First-principles data

Crystal; System; Theory; Remark; Result
low-density amorphous InGaZnO4 (5.53 g/cm³); Ga atom (bonded to 4 O at 1.83 to 1.88 Å), quenched, defect-free, sample ID 5; r2SCAN with semicore states; "such values missed their lab check; a learned potential made the glass"; nuclear quadrupole coupling constant C_Q of ⁷¹Ga 14.9 MHz
Br/Au(100) with 5.9 Br atoms nm⁻² adsorbed on the originally clean surface; reaction Br(g) → Br(surface), lateral cell area of 1.34 nm²; rev-vdW-DF2//r2SCAN+rVV10; r2SCAN+rVV10 missed its lab check; average reaction energy from zero to this coverage -2.45 eV
amorphous SiO2 with a surface OH density of 4.1 nm⁻²; etch step (*O)3SiF + CF4(g) → (*O)2SiF2 + *OCF3 (CF4 breaking the Si-O back bond), at the Si atom initially bonded to one F (1.56 Å) and three O (1.61, 1.62, 1.63 Å), 1.63 Å bond cleaved, 1.45 nm² surface cell; r2SCAN+rVV10; "one patch of a glass that a learned potential made; one site of one small amorphous model; the surface is metastable, as it has a lower form"; "ZPE(TS) − ZPE(adsorbed reactant) -0.01 eV; vibrational zero-point correction to the saddle-point energy relative to the infinitely separated reactants 0.00 eV; vibrational zero-point correction to ΔE_ads of the unreacted molecule 0.01 eV; ZPE(product) − ZPE(separated reactants) 0.01 eV"
hydroxylated monoclinic HfO2(-111) surface (2.3 terminal OH/nm², 2.3 bridging OH/nm²); "surface Hf atom (bonded to 6 O, and to Br of the adsorbate; 1.6 Å below the adsorbate-free surface's top heavy atom; one of 3 alike) beside intact adsorbed HfBr4, adsorbed at an areal density of 0.76/nm²"; r2SCAN+rVV10; "at best metastable, as a reacted form is lower; a bond of the surface opens"; "distance from Hf to its nearest bonded O neighbour 2.05 Å; longest Hf–O bond length 2.27 Å; Hf–Br(ads) bond length 2.74 Å"